{"compound": "MgZnHfTiN4", "space_group": "P2/m, monoclinic", "method": "N12", "remark": "doubtful", "mean electron effective mass [electron masses]": 0.49}
{"compound": "LiCdP", "space_group": "R-3m, rhombohedral", "method": "SCAN+rVV10", "remark": "doubtful", "mean electron effective mass [electron masses]": 0.14}
{"compound": "Li4NI", "space_group": "R-3m, rhombohedral", "method": "DFT (LDA)", "mean electron effective mass [electron masses]": 0.37}
{"compound": "NaAg2TiF7", "space_group": "Cm, monoclinic", "method": "DFT-PBEsol", "mean electron effective mass [electron masses]": 0.83}
{"compound": "AgZnInSe3", "space_group": "Cm", "method": "AK13", "mean electron effective mass [electron masses]": 0.18}
{"compound": "Sc2Se2Te", "space_group": "Immm, orthorhombic", "method": "DFT-PBEsol", "mean electron effective mass [electron masses]": 0.41}
{"compound": "SnSi4C5", "space_group": "Imm2", "method": "DFT-PBEsol", "mean electron effective mass [electron masses]": 0.29}
{"compound": "beta-SrCN2", "space_group": "R-3m", "system": "at 2 GPa", "method": "rev-vdW-DF2", "mean electron effective mass [electron masses]": 0.58}